Computed values

When an ordered monolayer of the thiol C11H24OS (R-SH → RS* + ½ H2, R = 11-hydroxyundecyl) on pristine (110) face of NiAl is calculated with BEEF-vdW on rev-vdW-DF2 geometries (remark: this kind of calculation missed its lab check), the optimal packing density in terms of energy per molecule, comparing 3.46 and 4.33 is 3.46 molecules/nm². We ran BEEF-vdW on rev-vdW-DF2 geometries on an ordered monolayer of the carboxylic acid C13H10O2 (R-COOH → RCOO* + H*, R = biphenyl-4-yl, H* on a surface anion) on pristine m-ZrO2(-111) (remark: this kind of calculation missed its lab check) and found that its optimal packing density in terms of energy per molecule, comparing 2.25 and 4.51 is 2.25 molecules/nm². We ran rev-vdW-DF2 on an ordered monolayer of the sulfonic acid C8H18O3S (R-SO3H → RSO3* + H*, R = octyl, H* on a surface anion) on clean α-Al2O3(1-102) surface (remark: this kind of calculation missed its lab check) and found that its optimal packing density in terms of energy per molecule, comparing 2.74 and 4.11 is 4.11 molecules/nm².